IrRuMn2Ti2Si2 (#115) by r2SCAN -> states at the Fermi level per eV per atom of its element (Ti 3d) 0.10, states at the Fermi level per eV per atom of its element (Mn 3d) 1.16, states at the Fermi level per eV per atom of its element (Ru 4d) 0.40, states at the Fermi level per eV per atom of its element (Ir 5d) 0.22, states at the Fermi level per eV per atom of its element (Si 3p) 0.030
Co6BaAs4 (#139) by r2SCAN -> states at the Fermi level per eV per atom of its element (Ba 5d) 0.18, states at the Fermi level per eV per atom of its element (Co 3d) 0.57, states at the Fermi level per eV per atom of its element (As 4s) 0.028, states at the Fermi level per eV per atom of its element (As 4p) 0.18